First-principles data

## aqueous cleavage of the Ge-O bond of Ge(GeH3)3-OH (a cluster model of germanium) by acid hydrolysis with H3O⁺, microsolvated by 3 extra waters, 1 mol/L etchant, associative route
ωB97M-V/SMD//B3LYP-D4 results
remark: this method missed its lab check; the vibrations don't confirm a saddle
electronic energy ΔE_el of the second TS (H transfer with rupture of the Ge–O bond) referenced to the infinitely separated reactants: -28.5 kJ mol⁻¹

## aqueous cleavage of the Si-O bond of Si(OH)3-OSO2OH (a cluster model of SiO2 in sulfuric acid) by OH⁻ with N(CH3)4⁺, 3 additional explicit water molecules, 1 M preassociated etchant, associative pathway
ωB97M-V/SMD//B3LYP-D4 results
remark: this method missed its lab check; no saddle was found, so a constrained structure stands in for it
electronic energy ΔE_el of the second TS (H transfer with rupture of the Si–O bond) referenced to the infinitely separated reactants: -190.9 kJ mol⁻¹